Calculated properties

Task: estimate the DFT-HSE06 result for N on As's site next to a vacancy of As in zinc-blende GaAs (F-43m) (charge 0, spin 1/2, about C1 symmetry, nucleus: As with 4 Ga at 2.43 to 2.56 Å, 2.56 Å from the atom with the most spin) (remark: this charge is never the stable one; the isotropic part lacks core polarization; in a test radical the isotropic part was over 25% off the all-electron value).
Answer: isotropic ⁷⁵As hyperfine coupling a 167 MHz and axial ⁷⁵As hyperfine coupling b (A∥ = a + 2b) 21.3 MHz